DFT results

Q: What does r2SCAN+rVV10 give for a shorted parallel-plate capacitor made of (0001)-oriented WZ Al₀.₆₇Sc₀.₃₃N and (111)-oriented, niobium-terminated NbN electrodes (8 cation planes thick, ordered alloy with zigzag chains of the rarer cation, rock-salt NbN strained to fit the film, abrupt single-domain model, at the interface that the polarization points toward) (remark: not checked against measurements; the electrode is strained by up to 5.0%)?
A: The areal number density of film Sc to electrode Nb contacts is 10.9 per nm², the min. contact length (film Sc to electrode Nb) is 3.04 Å and the average Sc–Nb contact length (Sc in the film, Nb in the electrode) is 3.10 Å.